First-principles data

According to r2SCAN+rVV10, a supported Pd_5 cluster on bare GaAs(110) (remark: this method missed its lab check; reactions weren't searched for, so a lower one may exist) has an energy of a surface-bond-breaking form relative to the ground-state intact form of -0.78 eV. At the r2SCAN+rVV10 level, Nb_6 on clean Si(100)-p(2×2) with buckled dimers (remark: this method missed its lab check; reactions weren't searched for, so a lower one may exist) shows an energy of a surface-bond-breaking form relative to the ground-state intact form of -1.14 eV. At the r2SCAN+rVV10 level, a cluster of 2 tungsten atoms on a silanized, (101)-oriented α-cristobalite SiO2 substrate with 2.4 trimethylsilyloxy and 2.4 OH groups per square nanometre (remark: this method missed its lab check; reactions weren't searched for, so a lower one may exist) shows an energy of a surface-bond-breaking form relative to the ground-state intact form of -3.10 eV.